DFT results

r2SCAN run on CdHgSTe (R3m, No. 160), point defect Cu_Cd, 1-in-7 replacement finished: substitution energy E_sub = 1.03 eV
PBEsol run on Pb3S2Se (I4/mmm, No. 139) finished: computed widest DOS gap near the Fermi level EF = 0.374 eV, computed highest occupied to lowest unoccupied eigenvalue gap = 0.374 eV